Simulation summary

[r2SCAN+rVV10 with HSE06 band edges] B1 lead sulfide, Pt_{i}, optimal growth conditions for doping, Pt at -0.14 eV on a chemical-potential scale where the pure element is 0 (remark: a lower state may be missing; the defect may not keep this charge in a larger cell; not checked against measurements): formation energy at the VBM for charge state +2 = 1.72 eV, formation energy at the VBM for charge state +1 = 1.54 eV